First-principles data

## Hf2WPd (space group P4/mmm), +1.5% uniaxial strain along [110]
PET-OMat-S (machine-learned potential) results
min. optical phonon freq. at Γ (imag. as negative): 83.59 1/cm